DFT results

At the r2SCAN molecular dynamics level, the recoil ejection of W from the surface of pristine W(110) after an uptake of 14.2 H atoms nm⁻² (kick along the outward normal to the W atom, which has 10 W-W and 3 W-H bonds to the surface and lies 1.10 Å below the highest atom, 0.85 nm² cell at 0 K, one trajectory after a recoil of 11.39 eV) shows a magnetic moment within the W's atomic spheres (at 170.9 fs) of 4.41 μB, a magnetic moment within the W's atomic spheres (at 227.29 fs) of 4.51 μB and a magnetic moment within the W's atomic spheres (at 296.69 fs) of 4.55 μB.